DFT results

* orthorhombic Sn4SiGe5 (Imm2, orthorhombic), Sb_Sn defect (site 2 of 4), 12.5% Sb: DFT (r2SCAN) cell parameter a 4.292 angstrom, b lattice parameter 4.271 angstrom, c-axis lattice parameter 30.01 angstrom, average nearest-neighbor distance at the 4-coordinate dopant site 2.666 angstrom, volumetric strain based on volume per atom 0.903 %
* triclinic Hf2ZrTiCl16 (P1, triclinic): SevenNet-0+D3(BJ) (machine-learned potential) incompressibility 12 GPa
* IrCoAl2, (110)-cut slab, about 8 Å thick, with Pt for the outermost Al: DFT (PBEsol) WF 5.59 eV
* hexagonal TiReSi (P-62m, hexagonal), v_Ti[0] defect, 27-atom cell: DFT (r2SCAN) near-Fermi-level density of states (DOS, window half-width ≈ 0.4 eV) 0.465 states/eV per atom
* monoclinic Al3V3C4O4 (Pm, monoclinic), F_O defect (next to 3 V), 12.5% F: HSEsol cell spin magnetic moment 6.966 μ_B, maximum atom-resolved spin moment 1.382 μ_B
* InSb (indium(III) antimonide), (1 1 0) face, 9.2 Å film: hybrid DFT (HSE06) valence band maximum below the vacuum level 4.93 eV; vs experiment: ionisation energy = 4.77 eV (single crystal, (110) face, 300 K, p-type, 5e14 cm-3, photoelectric emission)
* TaAs2 (C2/m), (100) surface, 12.2 Å film: DFT (PBEsol) surface energy per unit area 1.74 J/m2
* Ta2ZnS4 (P-3m1), sheet, 1 layer: DFT (LDA) valence band maximum below the vacuum level 5.64 eV
* InGaN2 (P-4m2), Pb substituting for In, under -0.5% of biaxial strain in the (001) plane (on the ordered crystal's own axes), 1 in 8: DFT (PBEsol) substitutional energy 2.12 eV
* monoclinic Sc4AlInN6 (Cm, monoclinic): DFT (PBEsol) mean bond length at the Al site for 6-fold coordination 2.138 angstrom, mean bond length at the In site for 6-fold coordination 2.309 angstrom
* cubic Ti (titanium) (Fm-3m, cubic), (1 1 0) face, 14.3 Å film: MEAM (force field) surface energy per unit area 2.27 J/m2; vs experiment: Ti (phase not stated): mean surface energy = 1.69 J/m² (solid-vapor, at the melting point)
* rhombohedral NiTiCl6 (R3, rhombohedral), two-dimensional crystal, 1 layer: rev-vdW-DF2 (remark: doubtful) electron effective mass m* 5.53 m_0
* rhombohedral AuInO2 (R-3m, rhombohedral), N_O defect, 7.14% N: DFT (r2SCAN) cell parameter a 3.315 angstrom, c-axis lattice parameter 18.63 angstrom, average nearest-neighbor distance at the 4-coordinate dopant site 2.104 angstrom, volumetric strain based on volume per atom -0.272 %
* CuAuSn, (001)-cut slab, about 13 Å thick ({001} on the underlying tetragonal axes), with In for the outermost Sn: DFT (r2SCAN) (remark: doubtful) near-Fermi-level density of states (DOS, window half-width ≈ 0.2 eV) 0.388 states/eV per atom
* tetragonal Fe4CoPtNi2 (P4/mmm, tetragonal): DFT (PBEsol) near-Fermi-level density of states (DOS, window half-width ≈ 0.4 eV) 0.944 states/eV per atom, spin polarization near the Fermi level -22.71 %, maximum atom-resolved spin moment 2.594 μ_B
* tetragonal Cs3TaO8 (I-42m, tetragonal), Cl_O defect (site 1 of 2), 1 in 16: WC computed widest DOS gap near the Fermi level E_F 2.009 eV, computed E_LUMO − E_HOMO 0.477 eV
* FeNiB2 (Pmn21), (010) surface, 10.2 Å film: DFT (LDA) (remark: doubtful: it includes the strain energy of another functional's geometry) surface energy per unit area 3.24 J/m2
* rhombohedral NbSiC2(11-20) surface (R3m, rhombohedral), 4.8 Å film: AM05 (remark: doubtful: it includes the strain energy of another functional's geometry) surface energy per unit area 1.97 J/m2
* hessite (silver(I) telluride), (0 1 0) face, 6.8 Å film: DFT (PBE) surface energy per unit area 0.15 J/m2
* baddeleyite-type titania (P21/c, monoclinic): DFT (r2SCAN) (remark: doubtful: it includes the strain energy of another functional's geometry) enthalpy of formation -3.30 eV per atom; vs experiment: TiO2 (phase not stated): formation enthalpy = -944.7 kJ/mol, or -3.264 eV/atom (298 K)
* tetragonal Zr2GeSiO8 (I-4, tetragonal), v_O[0] defect (next to 1 Ge), 24-atom cell, from the pure elements: DFT (PBEsol) (remark: doubtful: it includes the strain energy of another functional's geometry) E_f 3.84 eV
* trigonal PdAuCuSn2(11-20) surface (P3m1, trigonal), 4.4 Å film: PET-OMAD-S (machine-learned potential) surface energy per unit area 0.76 J/m2
* orthorhombic In2GaAs2Sb(0 1 0) surface (Imm2, orthorhombic), 13.1 Å film: DFT (PBEsol) computed minimum direct energy gap 0.418 eV
* rhombohedral molybdenum(IV) sulfide, two-dimensional crystal, 1 layer: SevenNet-l3i5+D3(BJ) (machine-learned potential) cleavage energy E_cl 0.52 J/m2